Computed values

Q: What does HSEsol give for Ba4As2HBr (space group R-3m)?
A: The calculated bandgap is 1.84 eV.

Task: estimate the DFT (LDA) result for L12 Ni3Mn (under uniaxial strain of +2% in the [001] direction).
Answer: magnetic moment per atom 0.97 μ_B/atom
Experimentally, unstrained Ni0.75Mn0.25 (Pm-3m) has a saturation moment per atom of 1.02 μB (atomically ordered).

Task: estimate the DD-PBE0 result for TlYSe2 (space group P63/mmc) ((0001) in-plane biaxial strain of +1%).
Answer: calculated minimum direct energy gap 2.755 eV

Q: What does SCAN+rVV10 give for Mo2VTa2 (space group R-3m)?
A: The density of states N(E) averaged over approximately E_F ± 0.2 eV is 0.749 states/eV per atom.

Q: What does rVV10 give for PNO2F6 (space group C2/m)?
A: The bulk modulus is 20 GPa.

Task: estimate the DFT-PBEsol result for Ga2Cu2CaSr (space group P-3m1).
Answer: frequency of the lowest Γ-point optical mode (negative values denote imaginary frequencies) 73.64 cm⁻¹

Q: What does TPSS give for Zr4SnC2Se (space group P-6m2)?
A: The calculated bandgap is 0.00 eV.

Q: What does DFT-r2SCAN give for AlInHf4 (space group P-6m2) (lattice fixed to that of Sc4InAl)?
A: The basal-plane resistivity due to electron-phonon scattering at 300 K is 83.66 micro-ohm cm, the ρ_c (phonon-limited, 300 K) is 51.44 micro-ohm cm, the EPC constant λ is 0.579 and the electron MFP at 300 K is 2.383 nm.